First-principles data

formula, symmetry, case, functional, remark, result
ZrO2/SiO2 on Si(001), -, Si atom (bonded to 4 Si at 2.35 to 2.37 Å; 7.2 Å into the Si from the Si/SiO2 interface at the channel's upper face) in a stack, HSE06, one small model of the interface, ground-state IAO charge of Si 0.00 e
amorphous InGaZnO4 with a low mass density of 4.75 g cm⁻³, -, "Ga atom (bonded to 4 O at 1.81 to 1.91 Å) (the higher in coupling of 2 such), quenched, defect-free, sample ID 1", LAK on r2SCAN geometries, such values missed their lab check; a learned potential made the glass, NQCC C_Q for Ga-71 -17.9 MHz
2H-WSe2 (P63/mmc) with Nb on 12.5% of the W sites (2.0×10²¹ cm⁻³), -, "bulk layered crystal, periodic array of neutral dopants, at the undoped r2SCAN+rVV10 lattice, no spin-orbit coupling", r2SCAN on r2SCAN+rVV10 geometries, not checked against measurements, "v_doped/v_undoped (band velocity at the Fermi surface, supercell folding corrected) 0.95; fraction of spectral weight remaining in the unfolded band at the Fermi surface (FS) 90 %; Nb character of the band at the Fermi surface 13 %; Fermi-surface band character from the original atom on the dopant site, before substitution 9.4 %"
Al, Fm-3m, "(111) cleavage with Mn replacing Al atoms at the fracture plane, manganese sheet concentration 3.63/nm², equivalent to 1 in every 4 primitive planar cells, neutral supercell, split at an interlayer distance of 2.30 Å", r2SCAN, not checked against measurements, relaxed work of separation W_sep (both surfaces combined) 1.971 J/m^2
amorphous 10:1:1 indium-gallium-zinc oxide, -, "In atom (with a share of the trapped electrons; neighbours O at 2.10, 2.11, 2.16 and 2.29 Å; nearest metal In at 3.20 Å; 2.28 Å from the defect) at an O vacancy (charge 0; the missing O was bonded to 3 In; nearest metals In at 1.8 Å, In at 2.3 Å, In at 2.3 Å, In at 3.1 Å and In at 3.6 Å)", r2SCAN, "such values missed their lab check, which had only other elements; a learned potential made the glass; it may ionize in a larger cell", ¹¹⁵In quadrupolar coupling constant C_Q -261 MHz; electric field gradient asymmetry parameter 0.23
α-In2Se3 bilayer whose upper layer (4-fold side up) shifts laterally from BaCcB to CbAaC over an AbBcA lower layer (4-fold side down), -, "-1% equibiaxial strain, bottom-up stacking notation, uppercase anions", LDA, "not checked against measurements; a layer's own planes slip at some shifts, so it may keep its form only by symmetry", "strained lattice constant a (fixed at the isolated layer's value at this strain) 3.942 Å; electrostatic potential step change (top − bottom, in vacuum) -76.4 mV; switchable 2D polarisation (half the magnitude of the change in vertical dipole per unit area) 0.338 pC/m; τ_max for interlayer sliding 381 MPa"
wurtzite-structured AlN(0001) thin film with titanium (0001) top and bottom electrodes shorted together, -, "8 cation planes thick, hcp Ti strained to fit the film, single domain, planes counted from the interface that the polarization points away from", r2SCAN+rVV10, not checked against measurements; the electrode is strained by up to 5.9%; an interface reacted, Fermi-level density of states of cation layer 7 0.041 per eV per cation; Fermi-level density of states of cation layer 8 0.094 per eV per cation
CH3C_ad → CH3_ad + Cad step on the Si-terminated PtSi(011) slab (bulk cell with b < a < c), -, -, rev-vdW-DF2, -, "C–C distance at the transition state (breaking bond) 2.04 Å; imaginary frequency of the transition state (magnitude, rigid slab) 518 1/cm; net atomic Bader charges summed over the adsorbate in the transition state -1.53 e; ZPVE correction to the forward barrier height -0.11 eV"
electron-induced dipolar dissociation of gaseous Mo(O)H2 into O⁻ and rearranged MoH2⁺, -, -, B2GP-PLYP-D3(BJ)//ωB97X-D3(BJ), not checked against measurements, thermochemical threshold at 0 K 12.23 eV
Ti(NH)I(ad) → Ti(HI)N(ad) on TiN(100) (N/Ti-terminated), -, -, r2SCAN+rVV10//rev-vdW-DF2, the same calculation in rev-vdW-DF2 missed its lab check, "forward barrier Ea,fwd, referenced to the adsorbed reactant 3.38 eV"
rutile TiO2 with 1 Zn for Ti and 2 Sb for Ti in 8 formula units, -, "lowest arrangement found, stress-free, space group Imm2, the ideal rutile cell's axes a ≤ b", LDA, "not checked against measurements; the cell is polar, so this may be a frozen ferroelectric's response; undoped rutile TiO2 comes out much too soft; includes local shifts around the defects", P_ionic from formal oxidation states 4.7 μC cm⁻²
"Ir(111), with a quarter layer of O in fcc hollows (2×2)", -, "intact adsorbed SiMe3(NMe2), coverage 0.98 per nm²", r2SCAN on r2SCAN+rVV10 geometries, "at best metastable, as a reacted form is lower", work function Φ of the adsorbate/substrate system 4.35 eV
gas-phase negative ion formation via e⁻ + GaBr2 → GaBr + Br⁻, -, -, B2GP-PLYP-D3(BJ)//ωB97X-D3(BJ), not checked against measurements, thermochemical threshold at 0 K -1.67 eV
a shorted capacitor of polar (Pca21) ZrO2 (111) between N-ended VN(111) electrodes, -, "6 cation planes thick, rock-salt VN strained to fit the film, abrupt single-domain model, polarization counted from cubic fluorite", RPBE on r2SCAN+rVV10 geometries, the same calculation in r2SCAN+rVV10 missed its lab check; the electrode is strained by up to 6.5%; an electrode reconstructed; includes any change in the interface's bonding, n-type SBH difference between polarization states (away from minus toward the electrode) -0.35 eV
"Y/Ta co-substituted Pca2₁ ZrO2 (Y on 6.25% of cation sites, Ta on 6.25% of cation sites)", -, "0 GPa, Zr28Y2Ta2O64 quasirandom supercell, single configuration", r2SCAN, not checked against measurements, "polycrystalline bulk modulus in the Hill approximation 200 GPa; Hill average of the shear modulus, μH 104 GPa"
isolated Cr⁰–Hf⁰ atom pair, -, "collision: head-on, energy: CM frame, electronic state: lowest found", scalar-relativistic LDA, not checked against measurements, minimum approach distance at an energy of 300 eV 0.828 Å; minimum approach distance at an energy of 1000 eV 0.622 Å; minimum approach distance at an energy of 3000 eV 0.4492 Å